Simulation summary

3-atom Mo cluster on TiN(111), with a full layer of O in the places of the next N, and H on one O in three, lowest form found, unreacted with the surface | r2SCAN+rVV10 (remark: this method missed its lab check; rests on an intact structure that is metastable against reacting with the surface; an idealized termination) | binding energy per atom against isolated adatoms (positive if bound) 1.23 eV | energy to detach one atom as an isolated adatom 1.57 eV | energy per atom relative to the bulk metal 3.50 eV | binding energy per atom against free atoms (positive if bound) 2.49 eV